formula & system & method & remark & result \\
\hline
gaseous ReO3 & name: rhenium trioxide & ωB97X-D3(BJ) & - & central atom–ligand distance d(Re–O) 1.695 angstrom; O–Re–O angle 116 deg \\
gaseous ReO3Cl & - & PBE0-D3(BJ) & - & Re-O internuclear separation (center-ligand) 1.685 angstrom; Re-Cl internuclear separation (center-ligand) 2.223 angstrom; IAO charge on the central Re 1.95 e; q_Bader(Re), central atom 2.80 e \\
gaseous ReO2Me & name: methyldioxorhenium & ωB97X-D3(BJ) & - & central atom–ligand distance d(Re–O) 1.681 angstrom; Re–C interatomic distance 2.019 angstrom; ∠C–Re–O 118 deg; O–Re–O angle 117 deg \\
gaseous ReOF5⁻ & doublet, anion of: pentafluorooxorhenium & ωB97X-D3(BJ) & - & Re–O interatomic distance 1.673 angstrom; shortest centre–ligand Re–F bond distance 1.903 angstrom; center-to-ligand d_max(Re–F) 1.923 angstrom; narrowest F–Re–F angle 85 deg; largest F–Re–F bond angle 170 deg; smallest ∠(F–Re–O) 95 deg \\
gaseous Re(O)H & name: hydridooxorhenium & ωB97X-D3(BJ) & a ground state's spin is unsure & Re–O interatomic distance 1.654 angstrom; Re–H interatomic distance 1.677 angstrom; ∠H–Re–O 116 deg \\
gaseous ReOF2⁺ & triplet, cation of: difluorooxorhenium & ωB97X-D3(BJ) & a ground state's spin is unsure & Re–O interatomic distance 1.631 angstrom; central atom–ligand distance d(Re–F) 1.809 angstrom; F–Re–F angle 120 deg; ∠F–Re–O 120 deg \\
gaseous ReOCl⁻ & doublet, anion of: chlorooxorhenium & ωB97X-D3(BJ) & - & Re–O interatomic distance 1.694 angstrom; Re–Cl interatomic distance 2.338 angstrom; ∠Cl–Re–O 179 deg \\
gaseous ReO3H & - & PBE0-D3(BJ) & - & Re-O internuclear separation (center-ligand) 1.687 angstrom; Re-H internuclear separation (center-ligand) 1.666 angstrom; IAO charge on the central Re 1.87 e; q_Bader(Re), central atom 2.65 e \\
gaseous ReO2H⁺ & doublet, cation of: hydridodioxorhenium & ωB97X-D3(BJ) & - & central atom–ligand distance d(Re–O) 1.650 angstrom; Re–H interatomic distance 1.651 angstrom; ∠H–Re–O 102 deg; O–Re–O angle 110 deg \\
gaseous ReOF3⁻ & doublet, anion of: trifluorooxorhenium & ωB97X-D3(BJ) & - & Re–O interatomic distance 1.684 angstrom; shortest centre–ligand Re–F bond distance 1.920 angstrom; center-to-ligand d_max(Re–F) 1.926 angstrom; narrowest F–Re–F angle 83 deg; largest F–Re–F bond angle 167 deg; smallest ∠(F–Re–O) 97 deg \\
gaseous ReOBr & name: bromooxorhenium & ωB97X-D3(BJ) & - & Re–O interatomic distance 1.656 angstrom; Re–Br interatomic distance 2.356 angstrom; ∠Br–Re–O 132 deg \\
gaseous ReO2Cl2⁻ & singlet, anion of: dichlorodioxorhenium & ωB97X-D3(BJ) & - & central atom–ligand distance d(Re–O) 1.704 angstrom; central atom–ligand distance d(Re–Cl) 2.340 angstrom; Cl–Re–Cl angle 84 deg; smallest ∠(Cl–Re–O) 111 deg; largest angle subtended at Re by Cl and O 112 deg; O–Re–O angle 121 deg \\
gaseous ReO2F3 & name: trifluorodioxorhenium & ωB97X-D3(BJ) & - & central atom–ligand distance d(Re–O) 1.666 angstrom; shortest centre–ligand Re–F bond distance 1.854 angstrom; center-to-ligand d_max(Re–F) 1.865 angstrom; narrowest F–Re–F angle 80 deg; largest F–Re–F bond angle 161 deg; smallest ∠(F–Re–O) 95 deg \\